Calculated properties

compound; symmetry; system; method; mean electron mass [electron masses]
orthorhombic B8P6SbAs; Amm2; -1.2% uniaxial strain along [001]; GFN1-xTB (tight binding); 0.49